First-principles data

We ran r2SCAN on a substitutional cobalt impurity at the aluminum site in corundum (alumina) (total magnetic moment 1 μB for q = +1 and 0 μB for q = 0) (remark: such energies were too low in their lab check) and found that its vertical emission energy if radiative (electron capture at charge +1) is 5.46 eV, its vertical photoionization energy (electron release from charge 0) is 7.14 eV and its vertical photoionization energy (hole release from charge +1) is 1.69 eV.

We ran PBEsol on rock-salt MgO with 8 Be for Mg in 16 formula units (one quasi-random cell, stress-free, space group P1) (remark: not checked against measurements; the rock-salt cell is probably only metastable; the rock-salt cell is far from its ideal form) and found that its lowest zone-center optical phonon (32-atom cell, no LO-TO splitting) is 120 cm-1.

When a parallel bilayer of H-WTe2 on PtS2 in AbC BcB stacking (stacking listed bottom to top, anions in uppercase, layers strained to a common in-plane lattice constant) is calculated with HSE06-D3(BJ) on r2SCAN+rVV10 geometries (remark: not checked against measurements; sensitive to the layer spacing, which this method didn't relax), the energy relative to AbC AbA stacking is -11.40 meV per unit cell.

When an In atom (bonded to 6 O; to 5 O without the defect; 3.42 Å from the defect) at an O vacancy holding two H (charge +2; as one H on metal and a hydroxyl; the missing O was bonded to 4 Zn; nearest metals Zn at 1.9 Å, Zn at 1.9 Å, Zn at 2.1 Å, Zn at 3.2 Å and Zn at 3.4 Å) in a-InZnO (In:Zn = 1:3) is calculated with r2SCAN (remark: such values missed their lab check, which had only other elements; a learned potential made the glass), the quadrupole coupling C_Q of ¹¹⁵In is -221 MHz and the field-gradient asymmetry η is 0.80.

When gaseous GaOI (name: iodooxogallium) is calculated with binary-encounter-Bethe (BEB) theory on Hartree-Fock orbitals with an ωB97M-V threshold (remark: this method missed its lab check), the peak total electron-impact ionization cross section is 9.14 Å².

We ran harmonic transition-state theory on r2SCAN+rVV10//rev-vdW-DF2 on the surface step TaCl₅* + Al* → TaCl₄* + AlCl* on the Al-terminated Al₃Ta(110) surface carrying 17.2 preadsorbed Al per nm² (supercell area of 1.4 nm²) (remark: the same calculation in rev-vdW-DF2 missed its lab check on clean surfaces' barriers; an adsorbed state may be short-lived; may be too fast, as any rise to the separated fragments isn't counted) and found that its log10 of the forward rate constant in s⁻¹ (200 °C, per site at unit coverages) is 10.4, its log10 of the forward rate constant in s⁻¹ (300 °C, per site at unit coverages) is 11.0 and its log10 of the forward rate constant in s⁻¹ (400 °C, per site at unit coverages) is 11.4.

We ran r2SCAN+rVV10 on a Cl atom (bonded to Ta, and to Hf of the surface; Cl-Ta 2.41 Å, Cl-surface Hf 2.79 Å) of intact adsorbed TaCl5 on bare m-HfO₂(001) surface (adsorbed at a surface density of 0.95 × 10¹⁴ per cm²) (remark: the surface is metastable, as it has a lower form; at best metastable, as a reacted form is lower) and found that its height above the adsorbate-free surface's top heavy atom is 1.4 Å.

When the reaction H2* + I* → HI* + H* on Al-terminated θ-CuAl2(001) precovered with 6.8 I per nm² (supercell area of 1.46 nm²) is calculated with optB88-vdW//rev-vdW-DF2 (remark: the same calculation in rev-vdW-DF2 missed its lab check on clean surfaces' barriers; the surface itself rearranges; the path may rise further; only an estimate, as no saddle converged), the activation barrier from the separately adsorbed reactants is 0.73 eV and the reverse activation barrier from the separately adsorbed products is 0.57 eV.

We ran rev-vdW-DF2 on gaseous Fe(C11H16O2)(CO)3 (C11H16O2 has SMILES CC(C)(C)C(=O)OC1=CC=CCC1) (from the crystal with space group P21/c, 4 formula units per primitive cell) and found that its dipole moment is 4.45 D and its mean Fe-C bond length is 1.949 Å.

When Cu substitution for Al at the coincidence-lattice interface between IrAl(110) and O-terminated α-quartz SiO₂(0001) (area per solute 1.27 nm², supercell with 10:6 surface cells, rotation angle 0°, in-plane strains in SiO₂ of 1.4% and -0.6%) is calculated with RPBE (remark: the same calculation in r2SCAN missed its lab check; an idealized interface, with no sites tried inside the SiO2; the partner has distorted; the conductor would break within itself first; the fracture surfaces are metastable; the bare oxygen-rich face may have a lower form), the Rice-Wang change in the work of separation per solute atom (negative if embrittling) (solute on the IrAl fracture surface) is -1.13 eV.

We ran HSE06 ΔSCF on r2SCAN+rVV10 geometries on a C atom (in C12H33HfN4; bonded to 2 H, N and C; one of 4 alike) of reacted Hf(NEtMe)4 (turned into C12H33HfN4 (with H from the slab, on O)) on β-Si₃N₄(0001) termination carrying 6.0 OH + 6.0 NH per nm² (adsorbed at a surface density of 0.67 × 10¹⁴ per cm²) (remark: its lab check passed, but had no case like this; the surface is metastable, as it has a lower form; other products may be lower) and found that its core-level C 1s binding energy (from the vacuum level of the adsorbate-free surface, calibrated to one measured line) is 291.03 eV.

We ran ωB97M-V//ωB97X-D3(BJ) on the homogeneous gas-phase protolytic reaction between Al(CH₃)₃ and PH₃ producing Al(CH₃)₂(PH₂) and CH₄ and found that its Eckart tunneling factor at the highest transition state (100 °C) is 3.5, its Eckart tunneling factor at the highest transition state (200 °C) is 2, its Eckart tunneling factor at the highest transition state (300 °C) is 1.6 and its Eckart tunneling factor at the highest transition state (400 °C) is 1.4.